Computed values

(101) surface of α-cristobalite SiO2 with a single-silanol density of 4.9 nm⁻², etch step (*O)3Si(SH) + H2O(g) → (*O)2Si(OH)(SH) + *OH (H2O breaking the Si-O back bond), 1.63 nm² cell
functional: r2SCAN+rVV10
slab HOMO energy vs. vacuum before the reaction step: -7.30 eV
vacuum-referenced lowest unoccupied eigenvalue of the slab prior to the step: -1.63 eV
outward dipole moment of the cell at the TS relative to the unreacted surface: 0.16 e Å

InGaZnO4 (amorphous, quench rate = 3 K/ps), O atom (bonded to 3 In and 1 Zn; 3.40 Å from the defect) at interstitial H (charge -1; as a hydroxyl; nearest metals Ga at 2.4 Å, Zn at 2.5 Å, Zn at 2.9 Å, Zn at 2.9 Å and Ga at 3.1 Å)
functional: DFT (r2SCAN)
remark: not checked against measurements; a learned potential made the glass; metals trap two of the electrons, and in HSE06 such forms are almost never as stable as charge +1; without the cell's charged background, about 0.2 eV higher per unit of positive charge; with the core hole its sign may differ
O 1s binding energy shift in the initial-state approximation, relative to the O mean in the pristine film: 0.31 eV
change in the atom's initial-state O 1s binding energy on introducing the defect: 0.03 eV